DFT results

According to rev-vdW-DF2, atomic F on the Mo/Si-terminated tetragonal MoSi2(110) surface (1.9 F atoms/nm², most stable site) has an imaginary vibrational frequency of F in the fixed host (lowest of three modes) of 11 cm⁻¹, a median of the three fluorine vibration frequencies in the rigid-lattice approximation of 51 cm⁻¹ and a frozen-host frequency of the hardest of the three vibrational modes of the fluorine atom of 496 cm⁻¹.